First-principles data

formula, case, functional, mean nearest-neighbor separation [Å], thickness excluding van der Waals radii [Å], nearest-neighbour distance from a substitution site to the rest of the slab [Å]
SiO2, "(001) slab, approx. thickness 9 Å, Se instead of the outermost O", PBEsol, 1.681, 9.642, 2.077